Simulation summary

Crystal	Symmetry	System	Method	Remark	Result
wurtzite AlN with Ga on 4.17% of the cation sites and Y on 4.17% of the cation sites	-	stress-free, one quasi-random Al44Ga2Y2N48 cell, single domain	r2SCAN+rVV10	not checked against measurements	elastic constant C11 377 GPa; elastic constant C12 141 GPa; elastic constant C13 112 GPa; elastic constant C33 358 GPa; elastic constant C44 112 GPa
[Al(C4H5NO4)(H2O)3]⁺(aq)	-	octahedral, singlet, ligand bound by 1 amine N and 2 carboxyl O; ligand, in any protonation state: L-aspartate	ωB97M-V/SMD//B3LYP-D4 with no outer waters	-	lowest Wiberg bond order from Al to the ligand's carboxyl O 0.42; highest Wiberg bond order from Al to the ligand's carboxyl O 0.45; Wiberg bond order from Al to the ligand's amine N 0.36; lowest Wiberg bond order from Al to water 0.35; highest Wiberg bond order from Al to water 0.36
pristine rhodium (111) substrate	-	Zr atom (bonded to 3 N and 5 C) of intact adsorbed ZrCp(NMe2)3, θ = 1.01 nm⁻²	r2SCAN ΔSCF on r2SCAN+rVV10 geometries	its lab check passed, but had no case like this; its calibration, in a metal, may not carry over; less sure for a transition metal in a compound	core-level Zr 3d5/2 binding energy (from the Fermi level, calibrated to one measured line) 180.61 eV
AlAs(110) clean surface	-	reaction As2(g) → As2* (adsorption of a growth species), lateral cell area of 1.36 nm²	rev-vdW-DF2//r2SCAN+rVV10	not checked against measurements	adsorption energy (negative if bound) -1.37 eV
adsorbed NH3 on Ru(0001)	-	-	detailed balance with unit sticking on rev-vdW-DF2	this method missed its lab check on binding energies	log10 of the desorption rate constant in s⁻¹ (200 °C) 3.7; log10 of the desorption rate constant in s⁻¹ (300 °C) 5.6; log10 of the desorption rate constant in s⁻¹ (400 °C) 7.0
rocksalt MgO	-	point defect N_O, charge 0, spin 1/2, about D3d symmetry, nucleus: Mg with 5 O at 2.07 to 2.12 Å and 1 N at 2.14 Å, 2.14 Å from the atom with the most spin, mean of 6 alike	r2SCAN on HSE06 geometries	-	quadrupole coupling eQVzz/h of ²⁵Mg -2.93 MHz; net spin on the atom (in its Voronoi cell) 0.009 electrons
Pd2Al3	P-3m1	0.2 at.% excess Al	PBEsol + transition-state theory with r2SCAN vibrations	the same calculation in r2SCAN missed its lab check on diffusion in compounds; a lower path may exist	Arrhenius activation energy at 300 °C of the net-transport (not tracer) diffusivity of Pd (along c) 2.98 eV; log10 of the net-transport (not tracer) diffusivity of Pd in cm²/s at 100 °C (along c) -42.5; log10 of the net-transport (not tracer) diffusivity of Pd in cm²/s at 300 °C (along c) -28.2; log10 of the net-transport (not tracer) diffusivity of Pd in cm²/s at 400 °C (along c) -24.4
first transition state in the aqueous cleavage of the Zr-N bond of Zr(OH)3-NHZr(OH)3 (a cluster model of the oxidised surface of a nitride of Zr) by HF with H3O⁺	-	3 further explicit waters, etchant at 1 mol/L, its parts already together, a path on which the metal first binds the new group; at this point: Zr-F forms	B3LYP-D4/C-PCM	-	Zr-N distance (bond to the leaving group) 2.252 Å; magnitude of the imaginary frequency 116 cm-1; Zr-F distance (forming bond) 2.925 Å; angle between the forming bond and the bond to the leaving group 101 degrees
monoclinic (P21/c) Hf0.5Zr0.5O2 with Ti on 6.25% of the cation sites	-	clamped to the polar phase's (001) plane at +3% biaxial strain, in its own lowest orientation, one quasi-random Hf15Zr15Ti2O64 cell	HSE06 on r2SCAN+rVV10 geometries	not checked against measurements	highest filled level relative to the polar Pca21 film's (aligned at the anions) 0.06 eV; lowest empty level relative to the polar Pca21 film's (aligned at the anions) -0.05 eV
clean NiAl(110) surface	-	N atom (bonded to 2 C and Hf, and to Al of the surface; one of 2 alike) of intact adsorbed Hf(NMe2)4, θ = 1.08 nm⁻²	r2SCAN ΔSCF on r2SCAN+rVV10 geometries	its lab check passed, but had no case like this	core-level N 1s binding energy (from the Fermi level, calibrated to one measured line) 398.16 eV
gas-phase reaction Sc(Me-amd)Cp2 → ScCp2 + Me-amd	-	Me-amd: N,N'-dimethylacetamidinate	r2SCAN-D4//PBE0-D3(BJ)	not checked against measurements	reaction enthalpy at 298 K 421.4 kJ/mol
ferroelectric LiNbO3	No. 161	point defect Mo_i	r2SCAN with HSE06 band edges	a lower state may be missing; less sure for a partly filled d or f shell; an unsure finite-size correction; the host's gap is unsure; the guest may have taken a host atom's site	transition level above valence band (+4/+3) 3.17 eV; transition level below conduction band (+4/+3) 1.86 eV
SiC	No. 216	non-dissociated 60° dislocation, Burgers vector 1/2⟨110⟩, line along ⟨110⟩, glide plane (111), core structure: Si core: glide set, with a 5/7 ring and its core atoms paired along the line; C core: glide set, with a 5/7 ring and a single period, dipole array with cores 15 Å apart	HSE06 on r2SCAN geometries	not checked against measurements	line energy (core and elastic parts, mean of the C and Si cores) 2.442 eV/Å
clean (111) surface of copper	-	bis(ethylcyclopentadienyl)ruthenium adsorbed on a full inhibitor layer of hexanethiol (bound by HexSH → C6H13S* + ½ H2; 6.1 per nm²), less one molecule per cell,, slab cell with a surface area of 1.48 nm²	r2SCAN+rVV10	not checked against measurements	molecular adsorption energy (negative if bound) -0.67 eV
clean (110) surface of molybdenum	-	reaction MoO2Cl2 → MoO2Cl* + Cl* at a full inhibitor layer of trimethoxy(propyl)silane (bound by Si(nPr)(OMe)3 → SiC5H13O2* + CH2O* + ½ H2; 2.0 per nm²), less one molecule per cell,, slab cell with a surface area of 1.54 nm²	rev-vdW-DF2//r2SCAN+rVV10	not checked against measurements; an unconfirmed saddle	transition-state energy (relative to the separated reactants) -4.65 eV; activation barrier (from the adsorbed state) 0.23 eV
Os	No. 194	freestanding 3.02 nm thick membrane with (0001) surface orientation, made, 14 monolayers, 300 K, transport along [11-20]	r2SCAN meta-GGA	not checked against measurements	ballistic conductance per width 48.0 G₀/nm; ballistic conductance per cross-sectional area 1.23 ×10¹⁵ S/m²; ratio to the bulk's ballistic conductance per area 1.05; ratio to the bulk's conductivity (at the same constant relaxation time) 0.986